Computed values

## rutile TiO2, Pt substituting for Ti, defect charge +1, electron spin 1/2, point symmetry ~C1
r2SCAN on HSE06 geometries results
spin population summed over all O atoms: 0.74 electrons
spin population summed over all Pt atoms: 0.31 electrons
spin population summed over all Ti atoms: -0.05 electrons

## low quartz (SiO2), Pb substituting for Si, defect charge -1, electron spin 1/2, point symmetry ~C1
r2SCAN on HSE06 geometries results
spin population summed over all O atoms: 0.67 electrons
spin population summed over all Pb atoms: 0.32 electrons
spin population summed over all Si atoms: 0.01 electrons